Calculated properties

A neutral missing Zn atom (site 4 of 6) in ordered Mg₀.₂₅Zn₀.₇₅O [#156] (relative to the pure elements, supercell of 48 atoms) was studied in GGA-PBEsol, where its defect formation enthalpy ΔH_f equals 5.5 eV.
Within r²SCAN, the (100) surface plane of ThCu₂Si₂ [#129] (8.2 Å slab) is found to have a N(E) within ~0.2 eV of E_F of 0.441 states/eV per atom.
The (112̄0) surface plane of CdHgBe₂S₄ [#156] (3.7 Å slab) was studied in PBE0@PBE, where its electron affinity equals 3.0 eV.
Within PBE+D3(BJ), Bi substituting for Te in NbReS3Te [P3m1] (1 in 4) (remark: doubtful: the average over energy may be far from the value at the Fermi level itself, and can even change the other way) is found to have a N(E) within ~0.4 eV of E_F of 0.558 states/eV per atom.
Within MACE-MPA-0 (machine-learned potential), a neutral Cl-on-N antisite defect in La₂NCl₃ [#72] (relative to the pure elements, supercell of 24 atoms) is found to have a defect formation enthalpy ΔH_f of 0.9 eV.
The (100) surface plane of ordered W₀.₅Mo₀.₅ [#12] (13.3 Å slab) was studied in r2SCAN+SOC, where its calculated VBM–CBM gap equals 0.0 eV.
A neutral missing Ni atom in NiPtF₆ [#148] (relative to the pure elements, supercell of 32 atoms) was studied in DFT-LDA (remark: doubtful), where its defect formation enthalpy ΔH_f equals 4.4 eV.
Within vdW-DF-cx, a sheet of HfSSe [P3m1] (3 layers) (remark: doubtful) is found to have an ionization energy of 5.4 eV.
A neutral Ge-on-Si antisite defect (site 3 of 3) in ordered Ge₀.₃₇₅Si₀.₆₂₅ [#15] (32-atom supercell, Si-rich conditions) was studied in PET-OMat-S (machine-learned potential), where its defect formation enthalpy ΔH_f equals 0.0 eV.
A neutral missing Te atom in MgPbSeTe [#160] (relative to the pure elements, supercell of 28 atoms) was studied in PET-OMAD-S (machine-learned potential), where its defect formation enthalpy ΔH_f equals 1.8 eV.
3R-WSe2 [R3m] was studied in PBE+D3(BJ), where its maximum zone-centre vibrational frequency of the computational cell equals 302.0 cm^-1.
Within PBE+D3(BJ), a 2D sheet of vanadium disulfide (VS₂) [#164] (5 ML) is found to have an energy of cleavage of 0.6 J/m2.
Within GGA-PBEsol, Pd₃Ag [#139] is found to have a N(E) within ~0.2 eV of E_F of 1.291 states/eV per atom and a ⟨v_F⟩ of 2.538 10⁵ m/s.
A 2D sheet of TaNb₂Se₆ [#12] (1-layer) was studied in PBE+D3(BJ), where its formation energy equals -0.7 eV atom⁻¹.
Within GGA-PBE, RuCoNiAl₃ [#156] is found to have an elastic stiffness coefficient c33 of 350.2 GPa, an elastic stiffness coefficient c44 of 79.79 GPa and a Hill-averaged Poisson ratio of 0.283.
Within r²SCAN, Si replacing As in ThCr2Si2-type BaRu₂As₂ [#139] (6.25% Si-doped) is found to have a N(E) within ~0.4 eV of E_F of 0.357 states/eV per atom.
In₄Ga₂P₃As₃ [#8] was studied in MACE-MPA-0 (machine-learned potential), where its volume equals 26 Å3/atom.
Within MS2, a neutral Cu interstitial in wurtzite boron phosphide (36 atoms per supercell) (remark: doubtful) is found to have a net spin magnetization integrated over the cell of 0.168 μ_B and a largest atomic spin magnetic moment of 0.020 μ_B.
Within GGA-PBE, the (100) surface plane of Ga₂AlSbAs₂ [#44] (8.3 Å slab) is found to have an electron affinity of 3.9 eV.
When Si3N4 (amorphous) is measured, the electron affinity is 2.1 eV. Within DFT-LDA, the (0001) surface plane of beta-silicon nitride (7.3 Å slab) is found to have an electron affinity of 4.2 eV.
Within PBE0@PBE, Bi₂Sb₂Se₃S₃ [#8] is found to have a calculated min. direct gap of 0.644 eV.
Within GGA-PBEsol, MgFeF4 [Cmmm] is found to have an a-axis length of 6.674 Å, a length of lattice vector b of 6.821 Å, a unit-cell edge length c of 3.025 Å, a density of 3.765 g/cc, an average nearest-neighbor distance ⟨d_NN⟩ of 1.996 Å and a minimum distance between any two atoms of 1.983 Å.
The (100) surface plane of YRu₂Si₂ [#139] (8.3 Å slab) was studied in GGA-PBEsol, where its N(E) within ~0.2 eV of E_F equals 0.707 states/eV per atom.
In₂AlGaSb₄ [#6] was studied in MS2 (remark: doubtful: it includes the strain energy of another functional's geometry), where its energy of mixing ΔE_mix (reference states: InGaSb₂ and InAlSb₂, both in space group Pmn21) equals 0.817 meV/atom.